YAl2GaN4 in Cmmm, at the lattice parameters of YScAl2N4 | DFT (PBE) | mean distance to the closest neighbouring atom 2.191 Å | mean Ga-site bond distance (CN = 6) 2.153 Å
Ge2Sb2S5 in Cm, (001) biaxial strain, ε∥ = +2%, ε⊥ = 0 | r2SCAN meta-GGA | mean distance to the closest neighbouring atom 2.449 Å | minimum distance from S to its nearest neighbors 2.333 Å | maximum distance from S to its first-shell neighbors 3.440 Å
ZnCdW2O8 in P2, [100] axis strained by +1.6%, remaining dimensions unchanged | r2SCAN meta-GGA | mean distance to the closest neighbouring atom 1.897 Å | minimum distance from W to its nearest neighbors 1.794 Å | maximum distance from W to its first-shell neighbors 2.108 Å
Bi2As2Se3TeS2, two-dimensional structure, at the lattice parameters of Bi2Sb2Se3TeS2 | DFT (PBE) | mean distance to the closest neighbouring atom 2.677 Å | height difference Δz between the highest and lowest atoms 6.932 Å | mean As-site bond distance (CN = 6) 2.809 Å